Simulation summary

With DFT-PBEsol, we obtain for polar orthorhombic (Pca21) HfO2 with Be on 3.12% of the cation sites and compensating vacancies on 1.56% of the O sites ((111) film at +2% biaxial strain, one quasi-random Hf31BeO63 cell, uniform polarization reversal through the tetragonal structure) (remark: not checked against measurements; the tetragonal structure is distorted) a polarization switching barrier of 48.4 meV per formula unit, a ΔE between final and initial polarization states, E_final − E_initial, with dopants kept on their original sites of 13.6 meV per formula unit and a Psp (half the switching charge along c) of 44.4 μC/cm2.